Computed values

Y$_{7}$Pd$_{8}$AuBi$_{8}$ (space group F$\bar{4}$3m, No. 216) | DFT (r2SCAN) | enthalpy of formation -0.89 eV per atom